| compound | space group | system | method | remark | result |
|---|---|---|---|---|---|
| α-cristobalite SiO2(101) with a single-silanol density of 4.9 nm⁻² | - | reaction Y-O-H* + ZrCl4 → Y-O-ZrCl3* + HCl (next cycle's ligand exchange; following O-H* + YCp3 → O-Y(C5H5)2* + CpH and then O-Y(C5H5)2* + H2O → O-Y(C5H5)(OH)* + CpH and then O-Y(C5H5)(OH)* + H2O → O-Y(OH)2* + CpH; the grafted Y is bonded to three O and one OH of the surface), 1.63 nm² surface cell | rev-vdW-DF2//r²SCAN+rVV10 | not checked against measurements; a surface group had already gained or lost an atom, unlike in the equation; the starting fragment isn't quite the equation's | E(separated products) − E(separated reactants) -0.60 eV; overall reaction energy at the most favourable site found (isolated reactants → isolated products) -0.76 eV; E(adsorbed products before desorption) − E(separated reactants) -1.22 eV; gaseous product desorption energy 0.63 eV |
| Cl on the Cu site at the CSL interface between Al-terminated θ-CuAl2(001) and Ta-terminated TaN(0001) in the WC structure | - | area per solute 1.08 nm², supercell with 3:15 surface cells, rotation angle 15°, in-plane strains in TaN of 0.1% and -3.7% | r2SCAN | this method missed its lab check; an idealized interface, with no sites tried inside the TaN; a lower, rearranged form isn't counted; may depend strongly on the coverage; the host has moments that may be an artifact; the conductor would break within itself first; the fracture surfaces are metastable | solute-induced change in the work of separation per solute atom in the Rice-Wang model, solute on the CuAl2 side after fracture (negative = embrittling) -2.07 eV; change in ideal work of separation per unit area on solute segregation, solute remaining on the CuAl2 surface -0.31 J m-2 |
| a regular Si-N bond near the interface of Si4O5N2 on Si(001) | - | 0.9 Å into the Si from interface 1, total charge 0, reaction: Si-N + H2 → Si-H + H-N | r²SCAN+rVV10 | one path at one site in one model; not checked against measurements | formation energy of the initial state from the neutral site and gas-phase H2 1.50 eV; apparent activation energy relative to the separated neutral site and gas-phase H2 2.95 eV; FS energy referenced to the separated reactants, neutral site and gas-phase H2 0.79 eV |
| iron (Fe) | No. 229 | cleavage fracture on a (100) plane decorated with As_Fe substitutional defects, As coverage 3.22 atoms nm⁻² or 1 per 4 primitive 1×1 cells, no net cell charge, cleavage through a 1.39 Å interlayer gap | r²SCAN on rescaled PBEsol geometries | not checked against measurements | energy per unit cross-sectional area to cleave into two relaxed surfaces 4.13 J m-2 |
| pristine (10-10) facet of β-phase Si3N4 | - | C atom (in a molecule with no bond to the surface; bonded to 3 H and Ga; C-Ga 1.88 Å) of intact adsorbed GaMe3, coverage 0.76 × 10¹⁴ cm⁻² | PBEsol ΔSCF on r²SCAN+rVV10 geometries | not checked against measurements; partly dissociated, with a bond stretched by over 18%; at best metastable, as a reacted form is lower; less sure, as electrons probably drifted into a level that the hole pulls down | C 1s BE shift relative to C coordinated to 3 H and one Ga in trimethylgallium (TMG) vapor 0.79 eV |
| polar Pca2₁ HfO2 containing Gd on 6.25% of cation sites together with compensating O-site vacancies on 1.56% of O sites | - | -2% biaxially strained (111) film, disorder represented by a single Hf30Gd2O63 SQS, concerted polarization flip along the tetragonal pathway | PBEsol | the same calculation in r2SCAN+rVV10 missed its lab check; real films switch at far lower fields | E_c (intrinsic, max. path slope, forward) 7.4 MV/cm; intrinsic E_c from the steepest slope of the path (backward) 9.5 MV/cm |
| zinc oxide (ZnO) | No. 186 | WZ, hydrostatic tensile loading | r2SCAN | - | relative volume change at 10.2% mean linear strain 34.0 % |
| WO3 in the amorphous state | - | one H2 molecule, one amorphous cell, at the diffusion path's bottleneck, nearest atom 3.05 Å from its center in the gas-free matrix, minimum penetrant–matrix distance H–O 3.07 Å | r²SCAN+rVV10 | not checked against measurements; a learned potential made the glass; its cells are open ones, with large voids; a lower path may be missing; the top is approximate, as no saddle converged | overall permeation barrier along the optimal minimum-energy path (MEP) through the glass, referenced to the isolated gas species -0.06 eV; ZPE correction to the permeation barrier 0.03 eV |
| amorphous mixed oxide of indium, gallium and zinc in the atomic proportions 5:1:3 | - | O atom (bonded to 2 In, 1 Ga and 1 Zn; 3.11 Å from the defect) at an O vacancy (charge +2; the missing O was bonded to 2 In and 1 Ga; nearest metals In at 1.4 Å, In at 2.5 Å, Zn at 2.9 Å, Ga at 3.0 Å and Zn at 3.3 Å) | LAK on r²SCAN geometries | such values missed their lab check; a learned potential made the glass; includes a lasting rearrangement of the glass; the sign means little, as η is near 1 | nuclear quadrupole coupling constant C_Q of ¹⁷O -3.62 MHz |
| aqueous-phase Si–N bond breaking by H3PO4 in silicon nitride modeled by the Si(NHSiH3)2(NH2)-NH2 cluster | - | 3 additional explicit waters, etchant concentration 1 mol/L, associative mechanism, alternative to the lowest-energy path located | r²SCAN-D4/SMD//B3LYP-D4 | this method missed its lab check; ωB97M-V's Si-N barriers are far below those from measured etch rates | Δ‡G at 25 °C (greatest increase from the reactants or any preceding local minimum) 21.7 kJ/mol |
| interfacial Ta in the Ir(111)/N-TiN(111) coincidence interface (N-terminated TiN) | - | most favourable interstitial site, a single solute atom per 1.02 nm², 16:13 in-plane cell ratio, misoriented by 13.9°, TiN strained 0.8%/0.8% | r2SCAN | not checked against measurements; an idealized interface, with no sites tried inside the TiN | E_seg vs. substitutional solute in bulk Ir (E_seg < 0: segregation favored) -1.21 eV |
| ligand redistribution HfI4(g) + BCl3(g) → HfClI3(g) + BCl2I(g) | - | - | transition-state theory with Eckart tunneling on PBE0-D3(BJ)//ωB97X-D3(BJ) | not checked against measurements | log10 rate constant (cm3 molecule-1 s-1, 100 °C, high-P limit) -17.7; log10 rate constant (cm3 molecule-1 s-1, 200 °C, high-P limit) -16.9; log10 rate constant (cm3 molecule-1 s-1, 300 °C, high-P limit) -16.5; log10 rate constant (cm3 molecule-1 s-1, 400 °C, high-P limit) -16.1 |
| wurtzite aluminum nitride | - | Tc replacing Al (Tc_Al), charge -2, spin 2, about Cs symmetry, nucleus: Tc with 4 N at 2.13 to 2.28 Å, part of the defect and with the most spin | HSE06 | transition-metal guests' couplings missed their lab check; the orbital term is left out, and may be large | ⁹⁹Tc principal hyperfine coupling constant of smallest magnitude -73.5 MHz; middle-magnitude principal component of the technetium-99 hyperfine interaction -138 MHz; largest-magnitude principal component of the technetium-99 hyperfine interaction -169 MHz; ⁹⁹Tc isotropic HFCC from core polarisation alone -55.6 MHz |
| h-BN | P63/mmc | Al on B's site next to B on N's site, at the measured lattice, charge +1, spin 1/2, about Cs symmetry, nucleus: N with 3 B at 1.51 Å and 1 Al at 1.99 Å, 3.87 Å from the atom with the most spin | HSE06 | - | p-orbital spin population in the atom's PAW sphere 0.007 electrons |
| bare Ni(111) slab | - | Co atom (in C6H5CoO; bonded to 6 C, and to 2 Ni of the surface) of the adsorbed product of the step CoCp(CO)2 → Co(C5H5)(CO)* + CO*, coverage 1.20 × 10¹⁴ cm⁻² | RPBE ΔSCF on r²SCAN+rVV10 geometries | not checked against measurements; the product may have lower forms; about the mean of a spin-split line; less sure for a transition metal in a compound | core-level Co 2p3/2 binding-energy shift (relative to Co bonded to 7 C in gaseous CoCp(CO)2, after adding the adsorbate-free surface's work function) -2.83 eV |
| m-zirconia | - | H–Cl defect pair (H_i–Cl_O), charge +1, spin 1/2, on the O site with 3 Zr at a mean 2.09 Å, about C1 symmetry, nucleus: Zr with 6 O at 2.11 to 2.27 Å and 1 Cl at 2.44 Å, with the most spin | DD-PBE0 on HSE06 geometries | not checked against measurements; this charge is never the stable one | ⁹¹Zr quadrupole coupling constant C_Q -38.0 MHz |
| initially bare Al(100), after adsorbing 0.8 S per nm² | - | reaction H2S(g) → S(surface) + H2(g), 1.27 nm² cell | RPBE//r²SCAN+rVV10 | r2SCAN+rVV10 missed its lab check | average ΔE of reaction over the coverage range from zero to the present coverage -1.30 eV |
| polar orthorhombic hafnium oxide | No. 29 | C replacing O (C_O), at the O site with 4 Hf neighbors (average distance 2.18 Å), spin moment 0 μB in the +2 charge state and 1 μB in the +1 charge state, with the +2 charge state in a metastable structure | HISS + one-dimensional multiphonon theory with HSE06 coupling | from an extrapolated curve; other routes probably dominate; depends on where the coupling is taken; such values missed their lab check badly, and real capture can be far faster | direct multiphonon-emission cross section for conduction-band electron capture at 300 K, q = +2 6.8e-23 cm² |
| monoclinic (P21/c) HfO2 with Sc on 6.25% of the cation sites and W on 3.12% of the cation sites | - | stress-free, one quasi-random Hf29Sc2WO64 cell | r2SCAN | not checked against measurements | ΔE relative to the polar Pca2_1 phase -60.1 meV per formula unit |
| Be diffusion along the coincidence interface of Rh(111) with Al-terminated α-Al2O3(0001) | - | matched at 3:1 surface cells, rotated by 30°, Al2O3 strained by -2.2% and -2.2% | RPBE | the same calculation in r2SCAN missed its lab check; an idealized interface; the cell's two interfaces act on each other across the thin layer | energy of substitutional Be relative to the lowest-energy Be configuration there 1.37 eV; excess energy of interstitial or interstitialcy Be over the most favorable Be state there 0.00 eV |
| conversion of [Ta(H2PO4)2(OH)3(H2O)] to [Ta(HPO4)(H2PO4)(OH)3]⁻ in water by H⁺ dissociation coupled with H2O elimination | - | ligand, in any protonation state: phosphate | ωB97M-V/C-PCM//B3LYP-D4 with no outer waters and a literature proton hydration energy | the same calculation in ωB97M-V/SMD missed its lab check | −log₁₀ K_a (T = 25 °C) -1.9 |
| corundum (alumina) | - | Y–Si defect pair (Y_Al–Si_Al), charge 0, spin 1/2, about C3 symmetry, nucleus: O with 1 Si at 1.71 Å and 3 Al at 1.90 to 2.11 Å, 1.71 Å from the atom with the most spin, mean of 3 alike | HSE06 | this charge is never the stable one | Fermi contact hyperfine coupling a_iso of ¹⁷O -41.7 MHz; anisotropic part b of the ¹⁷O hyperfine interaction (A∥ = a_iso + 2b) -5.15 MHz; spin-up minus spin-down electron count in the atom's Voronoi cell 0.030 electrons; PAW-sphere s spin population of the atom 0.004 electrons; p-orbital spin population in the atom's PAW sphere 0.020 electrons |
| MgZnSe2 | No. 115 | P replacing Zn (P_Zn), ordered alloy, under the most favorable growth conditions for the defect, Δμ_P = 0 eV and Δμ_Zn = -1.31 eV relative to the elemental phases | r²SCAN+rVV10 with HSE06 band edges | not checked against measurements | defect formation energy ΔH_D,q (q = +2, E_F = E_V) 0.21 eV; defect formation energy ΔH_D,q (q = +1, E_F = E_V) 0.71 eV; defect formation energy ΔH_D,q (q = 0, E_F = E_V) 2.40 eV; defect formation energy ΔH_D,q (q = -1, E_F = E_V) 4.72 eV; defect formation energy ΔH_D,q (q = -2, E_F = E_V) 7.38 eV; formation energy ΔE_f with the Fermi level at the center of the bandgap 2.19 eV |
| MgO | Fm-3m | Pt on Mg's site, charge +1, spin 1/2, about D4h symmetry, nucleus: Mg with 6 O at 2.02 to 2.11 Å, 4.28 Å from the atom with the most spin, mean of 2 alike | HSE06 | the isotropic part lacks core polarization | A_iso(²⁵Mg) -5.40 MHz; ²⁵Mg axial hyperfine parameter b (A∥ = a + 2b) -0.62 MHz |